DFT results

With r2SCAN with HSE06 band edges, we obtain for a MoB contact to 3C-SiC (001) (remark: this method failed its lab check) an n-type Schottky barrier of 1.07 eV and a p-type Schottky barrier of 1.15 eV.